Computed values

Compound & Symmetry & Case & Functional & Result \\
\hline
HfSnS4 & P-3m1, No. 164 & - & r2SCAN+D3(BJ) & theoretical widest gap near the Fermi level 1.395 eV; theoretical gap between filled and empty levels 1.395 eV \\
GaAl4N5 & R3m & In substituting for Ga, 1 in 4 & GGA-PBE & theoretical widest gap near the Fermi level 2.675 eV; theoretical gap between filled and empty levels 2.675 eV \\
Na3LiI4 & P-43m, No. 215 & substitutional Cd on the Li site, substitution level 1/4 & HSE06@PBE & theoretical widest gap near the Fermi level 3.005 eV; theoretical gap between filled and empty levels 0.751 eV; net spin moment of the cell 1 μB; largest spin moment on one atom 0.192 μB \\
LaYTa2O8 & P2 & Zr substituting for Ta (site 1 of 2), 1 in 4 & GGA-PBE & theoretical widest gap near the Fermi level 3.990 eV; theoretical gap between filled and empty levels 0.000 eV \\